Relaxed structures from a DFT study of Ni on Ga's site at the Ga core of the perfect 60° dislocation in GaAs (F-43m)

They can include metastable forms and reference structures, such as a clean host or a free molecule. Learned potentials proposed many of the starting structures, and made any amorphous part.

The defect in the dipole's cell (As288Ga287Ni, charge -3), relaxed in r2SCAN:
576
Lattice="18.9511 -19.7375 -0.8986 22.6495 19.7375 0.508 0 0 16.0337" pbc="T T T"
As 23.021 -3.709 0.002
Ga 18.339 -2.884 -0.006
Ga 25.332 -2.867 0.004
Ga 23.181 -6.172 0.137
As 16.102 -3.759 0.086
As 20.633 -16.864 0.219
Ga 23.01 -16.03 0.212
As 23.181 -13.562 0.24
As 25.604 -10.277 0.229
Ga 20.918 -9.459 0.225
As 20.872 -6.997 0.162
As 27.958 -6.92 0.199
Ga 16.265 -6.201 0.227
As 30.338 -3.435 0.166
Ga 16.061 -16.063 0.297
As 16.253 -13.601 0.345
Ga 18.554 -12.756 0.278
Ga 25.546 -12.766 0.252
As 18.614 -10.296 0.274
Ga 27.951 -9.432 0.266
Ga 30.301 -5.97 0.264
Ga 14.059 -9.494 0.398
As 14.01 -7.067 0.397
Ga 11.647 -3.02 0.42
As 11.142 -0.645 0.385
As 11.779 -10.305 0.525
Ga 32.876 -2.633 0.502
Ga 9.475 -6.373 0.629
As 7.162 -7.051 0.733
As 9.473 -3.989 0.75
As 40.434 -0.444 0.663
Ga 35.71 0.426 0.787
Ga 5.168 -2.858 0.883
As 36.402 2.842 0.894
As 33.236 -0.228 1.046
Ga 1.192 0.435 1.048
Ga 34.423 7.018 0.99
As 5.705 -0.44 1.08
Ga 8.13 0.329 1.071
As 8.818 2.743 1.14
Ga 32.147 3.907 1.113
As 32.12 6.317 1.09
As 29.894 3.088 1.176
As 11.315 6.005 1.247
Ga 27.562 7.084 1.244
Ga 29.816 10.276 1.175
Ga 11.357 3.454 1.263
Ga 13.654 6.929 1.322
As 13.66 9.448 1.272
As 27.518 9.504 1.261
Ga 16.008 10.275 1.347
Ga 25.332 13.588 1.348
Ga 25.477 3.72 1.422
As 18.411 6.147 1.404
As 25.319 6.175 1.35
Ga 20.721 6.975 1.402
As 20.674 9.438 1.377
Ga 22.98 10.276 1.353
As 23.03 12.734 1.386
As 16.07 12.756 1.356
Ga 18.429 13.558 1.399
As 25.502 16.041 1.428
As 14.449 -0.545 1.543
As 16.257 2.833 1.457
As 23.225 2.857 1.496
Ga 18.565 3.681 1.485
As 18.629 16.017 1.459
Ga 20.995 16.857 1.47
As 21.367 -0.443 1.732
As 28.306 -0.344 1.713
Ga 16.68 0.384 1.661
Ga 23.63 0.413 1.711
As 19.522 -3.72 2.02
Ga 21.8 -2.884 1.977
As 26.615 -3.649 2.05
Ga 14.935 -2.932 2.073
Ga 28.967 -2.738 2.097
Ga 30.357 0.859 2.135
Ga 19.512 -16.033 2.231
Ga 22.026 -12.739 2.245
As 22.088 -10.273 2.231
Ga 24.419 -9.452 2.223
As 17.418 -7.023 2.231
As 24.39 -6.978 2.156
Ga 19.696 -6.177 2.158
Ga 26.719 -6.123 2.179
As 17.184 -16.891 2.274
As 19.699 -13.572 2.271
As 29.12 -10.312 2.289
Ga 17.469 -9.473 2.283
As 31.483 -6.876 2.3
Ga 15.141 -12.76 2.361
As 15.188 -10.315 2.385
Ga 12.87 -6.269 2.419
As 12.753 -3.854 2.403
Ga 33.865 -6.101 2.453
As 34.035 -3.632 2.48
Ga 10.637 -9.528 2.55
As 10.614 -7.126 2.606
Ga 36.458 -2.857 2.57
As 36.991 -0.434 2.673
Ga 39.345 0.408 2.667
Ga 6.075 -6.21 2.763
Ga 8.461 -3.096 2.797
As 6.159 -3.777 2.862
Ga 35.307 3.72 2.908
As 33.082 2.843 3.04
As 35.508 6.163 2.967
As 9.047 -0.728 3.099
As 2.263 -0.414 3.054
Ga 4.639 0.434 3.083
Ni 32.34 0.59 3.07
As 5.196 2.863 3.112
Ga 7.645 3.62 3.139
Ga 30.993 7.107 3.106
Ga 28.81 3.922 3.2
As 7.756 6.113 3.162
As 28.705 6.33 3.226
Ga 10.137 6.899 3.231
As 30.963 9.515 3.156
As 12.669 2.706 3.305
Ga 12.491 10.339 3.253
Ga 26.398 10.303 3.287
As 26.426 12.742 3.336
Ga 13.147 0.234 3.425
As 26.639 2.892 3.411
Ga 14.992 3.637 3.418
As 14.881 6.123 3.351
As 21.891 6.153 3.409
Ga 17.213 6.966 3.395
Ga 24.175 6.997 3.359
As 17.183 9.441 3.361
As 24.117 9.45 3.35
Ga 19.514 10.263 3.382
As 19.573 12.727 3.404
Ga 21.901 13.563 3.401
Ga 24.427 16.889 3.447
As 19.775 2.854 3.514
Ga 22.056 3.693 3.487
As 22.096 16.021 3.469
As 17.906 -0.447 3.713
As 24.833 -0.426 3.746
Ga 20.172 0.406 3.702
Ga 27.09 0.443 3.7
As 23.021 -3.708 4.01
Ga 18.341 -2.882 4.003
Ga 25.33 -2.859 4.005
Ga 23.182 -6.169 4.143
As 16.104 -3.756 4.095
As 20.632 -16.863 4.227
Ga 23.01 -16.029 4.221
As 23.183 -13.56 4.248
As 25.608 -10.272 4.237
Ga 20.92 -9.456 4.233
As 20.874 -6.995 4.17
As 27.972 -6.907 4.204
Ga 16.267 -6.198 4.235
As 30.387 -3.405 4.156
Ga 16.084 -16.05 4.29
As 16.265 -13.593 4.346
Ga 25.548 -12.762 4.26
Ga 18.562 -12.75 4.282
As 18.618 -10.292 4.281
Ga 27.956 -9.422 4.273
Ga 30.317 -5.941 4.268
Ga 14.063 -9.488 4.403
As 14.013 -7.062 4.405
Ga 11.646 -3.02 4.428
As 11.14 -0.644 4.394
As 11.783 -10.293 4.532
Ga 32.989 -2.632 4.473
Ga 9.474 -6.374 4.638
As 7.162 -7.052 4.743
As 40.413 -0.433 4.683
As 33.638 -0.285 4.743
Ga 35.966 0.402 4.711
As 9.472 -3.989 4.758
Ga 5.167 -2.858 4.892
As 36.445 2.85 4.857
Ga 30.673 0.74 4.967
Ga 32.144 3.959 4.985
Ga 34.429 7.033 4.98
As 5.704 -0.44 5.089
Ga 8.129 0.329 5.08
Ga 1.179 0.436 5.065
As 8.817 2.743 5.149
As 32.123 6.354 5.088
As 29.908 3.101 5.159
Ga 29.816 10.274 5.184
Ga 11.356 3.454 5.271
As 11.315 6.005 5.255
Ga 13.653 6.931 5.331
Ga 27.574 7.069 5.257
As 13.66 9.45 5.278
As 27.523 9.494 5.277
Ga 25.479 3.723 5.391
As 18.411 6.148 5.412
As 25.323 6.177 5.356
Ga 20.721 6.976 5.408
As 20.673 9.439 5.386
Ga 16.007 10.28 5.357
Ga 22.98 10.276 5.363
As 23.029 12.734 5.395
As 16.065 12.762 5.367
Ga 18.424 13.563 5.412
Ga 25.332 13.589 5.356
As 25.501 16.042 5.436
As 16.257 2.834 5.466
As 23.23 2.856 5.502
Ga 18.565 3.682 5.493
As 18.621 16.024 5.476
Ga 20.988 16.865 5.484
As 14.448 -0.545 5.551
As 21.381 -0.439 5.746
As 28.472 -0.269 5.661
Ga 16.68 0.384 5.67
Ga 23.65 0.412 5.719
As 19.526 -3.717 6.029
As 26.628 -3.634 6.046
Ga 21.804 -2.881 5.984
Ga 28.967 -2.685 6.043
Ga 14.935 -2.932 6.081
Ga 19.516 -16.031 6.242
As 22.092 -10.269 6.238
Ga 24.423 -9.446 6.23
As 17.421 -7.019 6.239
As 24.398 -6.97 6.162
Ga 19.699 -6.173 6.166
Ga 26.728 -6.11 6.178
As 17.186 -16.888 6.28
As 19.701 -13.569 6.279
Ga 22.029 -12.736 6.254
As 29.121 -10.311 6.296
Ga 17.475 -9.468 6.29
As 31.484 -6.879 6.304
Ga 15.159 -12.748 6.363
As 15.194 -10.307 6.391
Ga 12.869 -6.27 6.427
As 12.752 -3.855 6.411
Ga 33.863 -6.106 6.473
As 34.022 -3.634 6.516
Ga 10.635 -9.531 6.558
As 10.613 -7.128 6.615
Ga 36.446 -2.858 6.592
As 36.994 -0.436 6.734
Ga 39.349 0.409 6.717
Ga 32.445 0.645 6.698
Ga 6.075 -6.21 6.772
Ga 8.46 -3.097 6.805
As 6.158 -3.777 6.871
Ga 35.408 3.746 6.876
As 33.13 3.024 6.979
As 35.525 6.184 6.959
As 9.046 -0.728 7.108
As 2.263 -0.413 7.065
Ga 4.639 0.435 7.092
As 5.196 2.864 7.121
Ga 7.645 3.621 7.148
Ga 30.991 7.102 7.108
Ga 28.799 3.856 7.157
As 7.757 6.114 7.17
As 28.72 6.281 7.239
Ga 10.137 6.899 7.238
As 30.962 9.51 7.168
As 12.668 2.706 7.314
Ga 12.492 10.337 7.26
Ga 26.398 10.305 7.294
As 26.425 12.743 7.345
Ga 13.146 0.234 7.433
As 26.614 2.91 7.412
Ga 14.992 3.637 7.427
As 14.881 6.123 7.359
As 21.89 6.153 7.417
Ga 17.213 6.965 7.403
Ga 24.175 6.994 7.364
As 17.183 9.441 7.37
As 24.117 9.448 7.359
Ga 19.513 10.262 7.391
As 19.573 12.727 7.412
Ga 21.901 13.564 7.41
As 19.777 2.854 7.521
Ga 22.058 3.695 7.488
As 22.096 16.022 7.477
Ga 24.428 16.89 7.457
Ga 27.175 0.499 7.598
As 17.906 -0.447 7.721
As 24.909 -0.413 7.741
Ga 20.172 0.405 7.707
As 23.032 -3.7 8.016
Ga 18.34 -2.882 8.01
Ga 25.345 -2.854 8.002
Ga 23.188 -6.164 8.149
As 16.103 -3.757 8.103
As 20.635 -16.861 8.238
Ga 23.012 -16.028 8.231
As 25.608 -10.271 8.244
Ga 20.923 -9.453 8.24
As 20.879 -6.991 8.178
As 27.966 -6.909 8.209
Ga 16.266 -6.2 8.243
As 30.348 -3.417 8.157
Ga 16.094 -16.052 8.296
As 23.184 -13.559 8.257
Ga 25.548 -12.762 8.268
Ga 18.564 -12.75 8.29
As 18.62 -10.29 8.289
Ga 27.956 -9.425 8.279
Ga 30.312 -5.96 8.27
As 16.263 -13.592 8.354
Ga 14.063 -9.491 8.41
As 14.011 -7.065 8.413
Ga 11.646 -3.02 8.437
As 11.139 -0.645 8.402
As 11.782 -10.302 8.538
Ga 32.891 -2.704 8.507
Ga 9.474 -6.375 8.646
As 40.433 -0.441 8.709
Ga 35.859 0.431 8.717
As 7.162 -7.053 8.752
As 9.472 -3.99 8.767
As 33.439 -0.277 8.752
Ga 5.167 -2.857 8.901
As 36.436 2.858 8.868
Ga 32.151 3.938 9.011
Ga 34.437 7.023 8.983
As 5.701 -0.439 9.1
Ga 8.127 0.329 9.089
Ga 1.192 0.437 9.083
As 32.128 6.337 9.088
As 8.817 2.743 9.158
As 29.903 3.116 9.18
Ga 27.575 7.063 9.25
Ga 29.816 10.274 9.192
Ga 11.356 3.453 9.28
As 11.314 6.005 9.264
Ga 13.654 6.929 9.339
As 13.66 9.448 9.286
As 27.524 9.489 9.28
Ga 25.469 3.723 9.411
As 18.411 6.146 9.42
As 25.323 6.176 9.365
Ga 20.72 6.975 9.417
As 20.673 9.438 9.395
Ga 16.009 10.272 9.368
Ga 22.979 10.275 9.37
As 23.029 12.734 9.404
As 16.069 12.753 9.378
Ga 18.427 13.557 9.423
Ga 25.331 13.59 9.365
As 25.501 16.043 9.446
As 16.257 2.833 9.473
As 23.224 2.854 9.508
Ga 18.565 3.681 9.5
As 18.625 16.017 9.487
Ga 20.993 16.86 9.495
As 14.448 -0.546 9.559
As 21.393 -0.439 9.743
As 28.296 -0.363 9.733
Ga 16.679 0.383 9.677
Ga 23.667 0.413 9.701
As 19.527 -3.717 10.036
Ga 21.806 -2.882 9.989
As 26.619 -3.651 10.058
Ga 14.934 -2.933 10.089
Ga 28.977 -2.762 10.101
Ga 30.282 0.905 10.076
As 22.09 -10.271 10.247
Ga 24.421 -9.45 10.238
As 17.421 -7.018 10.247
As 24.393 -6.975 10.171
Ga 19.7 -6.173 10.174
Ga 26.724 -6.126 10.19
As 17.18 -16.89 10.291
Ga 19.514 -16.032 10.25
As 19.699 -13.57 10.288
Ga 22.028 -12.738 10.262
As 29.119 -10.313 10.304
Ga 17.476 -9.467 10.299
As 31.48 -6.879 10.312
Ga 15.166 -12.745 10.375
As 15.194 -10.305 10.401
Ga 12.869 -6.272 10.435
As 12.752 -3.857 10.419
Ga 33.861 -6.112 10.474
As 34.017 -3.632 10.521
Ga 10.637 -9.534 10.566
As 10.613 -7.131 10.623
Ga 36.448 -2.86 10.596
As 36.939 -0.427 10.721
Ga 39.321 0.411 10.71
Ga 6.075 -6.211 10.78
Ga 8.461 -3.097 10.813
As 6.16 -3.778 10.878
Ga 32.562 0.71 10.851
Ga 35.446 3.767 10.9
As 33.156 3.076 11.017
As 35.528 6.197 10.975
As 9.049 -0.729 11.114
As 2.262 -0.413 11.084
Ga 4.639 0.435 11.106
As 5.195 2.864 11.132
Ga 31.001 7.094 11.118
Ga 7.645 3.621 11.157
Ga 28.778 3.902 11.196
As 7.756 6.113 11.179
As 28.714 6.312 11.25
Ga 10.137 6.897 11.247
As 30.964 9.503 11.174
As 12.669 2.705 11.321
Ga 12.491 10.333 11.268
Ga 26.398 10.301 11.298
As 26.427 12.74 11.35
Ga 13.147 0.233 11.441
As 26.609 2.906 11.429
Ga 14.992 3.636 11.434
As 14.881 6.121 11.367
As 21.89 6.15 11.424
Ga 17.213 6.961 11.412
Ga 24.173 6.994 11.372
As 17.184 9.436 11.38
As 24.117 9.447 11.365
Ga 19.514 10.26 11.4
As 19.574 12.725 11.424
Ga 21.902 13.562 11.419
As 19.775 2.852 11.528
Ga 22.055 3.691 11.499
As 22.097 16.021 11.49
Ga 24.427 16.89 11.467
As 17.91 -0.448 11.724
Ga 20.177 0.404 11.708
Ga 27.07 0.483 11.694
As 24.838 -0.434 11.767
As 23.023 -3.709 12.025
Ga 18.341 -2.883 12.018
Ga 25.335 -2.87 12.019
As 16.104 -3.758 12.111
As 20.624 -16.864 12.25
Ga 23.006 -16.03 12.24
Ga 20.921 -9.457 12.249
As 20.874 -6.995 12.186
As 27.962 -6.917 12.222
Ga 23.183 -6.171 12.159
As 30.347 -3.433 12.196
Ga 16.095 -16.054 12.313
As 23.18 -13.561 12.266
Ga 18.562 -12.752 12.301
Ga 25.546 -12.765 12.277
As 18.617 -10.293 12.298
As 25.605 -10.275 12.254
Ga 27.954 -9.431 12.29
Ga 16.266 -6.2 12.252
Ga 30.31 -5.979 12.289
As 16.262 -13.593 12.367
Ga 14.062 -9.492 12.421
As 14.011 -7.066 12.421
Ga 11.646 -3.022 12.445
As 11.141 -0.646 12.41
As 11.78 -10.302 12.549
Ga 32.9 -2.736 12.531
Ga 9.475 -6.376 12.654
As 40.386 -0.432 12.719
As 7.163 -7.057 12.759
As 9.472 -3.991 12.775
As 33.474 -0.318 12.838
Ga 35.883 0.424 12.755
Ga 5.171 -2.858 12.908
As 36.439 2.855 12.892
Ga 34.435 7.023 13.006
As 5.712 -0.441 13.105
Ga 8.134 0.33 13.096
Ga 1.165 0.437 13.091
Ga 32.139 3.944 13.069
As 32.124 6.341 13.108
As 8.819 2.744 13.165
As 29.892 3.117 13.195
Ga 29.818 10.268 13.202
Ga 11.358 3.453 13.288
As 11.315 6.005 13.272
Ga 13.654 6.928 13.347
Ga 27.567 7.073 13.271
As 13.659 9.448 13.295
As 27.521 9.496 13.289
Ga 25.467 3.726 13.436
As 18.411 6.144 13.429
As 25.319 6.177 13.374
Ga 20.72 6.973 13.425
As 20.675 9.435 13.402
Ga 16.007 10.275 13.373
Ga 22.98 10.272 13.378
As 23.032 12.73 13.41
As 16.065 12.76 13.385
Ga 18.425 13.562 13.43
Ga 25.333 13.588 13.37
As 16.257 2.832 13.481
As 23.221 2.854 13.52
Ga 18.564 3.678 13.51
As 18.616 16.025 13.498
As 25.506 16.04 13.451
Ga 20.985 16.864 13.502
As 14.449 -0.546 13.566
Ga 16.681 0.382 13.682
Ga 23.634 0.412 13.734
As 21.371 -0.444 13.757
As 28.281 -0.36 13.759
As 19.524 -3.72 14.045
Ga 21.803 -2.885 14.001
As 26.608 -3.655 14.072
Ga 14.934 -2.933 14.097
Ga 28.959 -2.767 14.131
Ga 30.281 0.901 14.098
Ga 24.418 -9.454 14.248
As 24.389 -6.979 14.181
Ga 19.697 -6.176 14.183
Ga 26.719 -6.132 14.203
As 17.165 -16.894 14.312
Ga 19.503 -16.035 14.264
As 19.694 -13.573 14.299
Ga 22.024 -12.741 14.272
As 22.087 -10.274 14.256
As 29.119 -10.315 14.315
Ga 17.473 -9.47 14.308
As 17.419 -7.021 14.256
As 31.479 -6.883 14.329
Ga 15.159 -12.749 14.389
As 15.191 -10.308 14.411
Ga 12.869 -6.272 14.444
As 12.752 -3.857 14.428
Ga 33.86 -6.107 14.486
Ga 10.635 -9.534 14.578
As 10.613 -7.131 14.631
As 34.01 -3.632 14.552
Ga 36.434 -2.853 14.608
Ga 39.281 0.409 14.74
Ga 6.076 -6.21 14.786
Ga 8.462 -3.096 14.821
As 36.88 -0.418 14.791
As 6.16 -3.777 14.887
Ga 32.545 0.686 14.946
Ga 35.431 3.755 14.93
As 35.522 6.189 14.992
As 9.049 -0.728 15.124
As 2.271 -0.417 15.074
Ga 4.645 0.434 15.104
As 5.197 2.863 15.137
As 33.143 3.062 15.055
Ga 30.997 7.091 15.145
Ga 7.646 3.62 15.164
Ga 28.787 3.901 15.241
As 7.756 6.112 15.187
As 30.964 9.501 15.185
As 12.669 2.705 15.33
As 28.709 6.313 15.259
Ga 10.137 6.896 15.255
Ga 12.491 10.331 15.279
Ga 26.394 10.309 15.307
Ga 13.149 0.234 15.449
As 26.612 2.907 15.442
Ga 14.993 3.636 15.443
As 14.881 6.122 15.375
As 21.888 6.152 15.434
Ga 17.213 6.963 15.419
Ga 24.172 6.994 15.386
As 17.184 9.438 15.385
As 24.116 9.448 15.375
Ga 19.515 10.259 15.406
As 19.577 12.723 15.426
As 26.425 12.745 15.358
Ga 21.904 13.56 15.423
As 19.774 2.853 15.538
Ga 22.055 3.693 15.513
As 22.101 16.018 15.489
Ga 24.432 16.886 15.47
As 17.901 -0.449 15.735
Ga 20.165 0.404 15.724
Ga 27.067 0.482 15.731
As 24.83 -0.431 15.777
